Calculated properties

## gaseous SnH3Br⁻, doublet, anion of: bromotrihydridotin
ωB97X-D3(BJ) results
shortest Sn-H distance (center to ligand): 1.737 Å
longest Sn-H distance (center to ligand): 1.804 Å
Sn-Br distance: 2.869 Å
smallest Br-Sn-H angle: 95 degrees
largest Br-Sn-H angle: 156 degrees
smallest H-Sn-H angle: 100 degrees

## gaseous SnH2(OH2)⁺, doublet, in loosely held pieces, cation of: aquadihydridotin
ωB97X-D3(BJ) results
shortest Sn-H distance: 2.536 Å
Sn-O distance: 2.294 Å

## gaseous SnH3(OH)
PBE0-D3(BJ) results
shortest Sn-H distance (centre to ligand): 1.700 Å
longest Sn-H distance (centre to ligand): 1.710 Å
Sn-O distance (centre to ligand): 1.974 Å
intrinsic atomic orbital charge on the central Sn: 0.96 e
Bader charge on the central Sn: 1.68 e